{"formula": "underdense amorphous InGaZnO4 of density 5.24 g/cm³", "case": "O atom (bonded to 2 Ga and 1 Zn; 2.95 Å from the defect) at an O vacancy holding one H (charge +1; as H on metal; the missing O was bonded to 2 Ga and 1 Zn; nearest metals Ga at 1.8 Å, Zn at 2.0 Å, Ga at 2.7 Å, Zn at 3.1 Å and Zn at 3.6 Å)", "xc": "r²SCAN", "remark": "not checked against measurements; a learned potential made the glass; without the cell's charged background, about 0.2 eV higher per unit of positive charge; with the core hole its sign may differ", "initial-state ΔBE(O 1s) vs. the O mean in the defect-free film [eV]": -0.09, "initial-state O 1s core-level binding energy shift relative to the same atom in the defect-free structure [eV]": -0.08}